Simulation summary

compound	symmetry	method	result
Cs5Ga3Se7	C2/m, #12	r2SCAN+rVV10	mean Bader basin volume V_Bader of Cs 39.5 Å³; mean Bader basin volume V_Bader of Ga 14.4 Å³; mean Bader basin volume V_Bader of Se 40.8 Å³
Co3Ga4	R-3m, #166	r²SCAN	mean Bader basin volume V_Bader of Co 12.4 Å³; mean Bader basin volume V_Bader of Ga 13.2 Å³
RbBaPdF6	Imma, #74	r²SCAN	mean Bader basin volume V_Bader of Rb 28.7 Å³; mean Bader basin volume V_Bader of Ba 24.8 Å³; mean Bader basin volume V_Bader of Pd 12.4 Å³; mean Bader basin volume V_Bader of F 16.6 Å³
Y2Ni4ZnSn3	P-4m2, #115	r²SCAN	mean Bader basin volume V_Bader of Y 16.3 Å³; mean Bader basin volume V_Bader of Ni 16.7 Å³; mean Bader basin volume V_Bader of Zn 15.9 Å³; mean Bader basin volume V_Bader of Sn 22.6 Å³